Computed values

PBEsol predicts that Ni1 Si4 Ti1 Zr2 in Pm (-1% equibiaxial strain in (010)) has a density of states within about 0.2 eV of the Fermi level of 0.533 states/eV per atom, an energy relative to the unstrained cell of 2.334 meV/atom and a mean in-plane stress, positive in tension of -2.244 GPa.
PBE gives YLuAsBi in R3m a volume of 27.2 Å³/atom.